First-principles data

We ran r²SCAN on a Zn atom (bonded to 4 O at 1.93 to 2.10 Å) in InGaZnO4 (amorphous, low density, 4.75 g/cm³) (defect-free, melt-quenched sample 8) (remark: such values missed their lab check; a learned potential made the glass) and found that its quadrupole coupling C_Q of ⁶⁷Zn is 27.5 MHz and its field-gradient asymmetry η is 0.33.

When a Zn atom (bonded to 4 O at 1.90 to 2.01 Å) in a-InZnO (In:Zn = 1:5) (defect-free, melt-quenched sample 2) is calculated with HSE06 on r²SCAN geometries (remark: such values missed their lab check; a learned potential made the glass), the quadrupole coupling C_Q of ⁶⁷Zn is -23.4 MHz.